Simulation summary

Q: What does r²SCAN give for an interstitial O atom close to the interface between SiO2 and 4H-SiC(1-100) (d = 0.0 Å into 4H-SiC (interface 2), q = +1: 1 C + 1 Si bonded, q = -2: 2 Si bonded) (remark: one site in one model; shallow levels aren't counted; the defect moves or rebonds away from this site)?
A: The stable charge state in the p-type limit (EF at the top of the 4H-SiC valence band) is 0.00 e and the stable charge q for a Fermi energy at the 4H-SiC conduction-band edge is -2 e.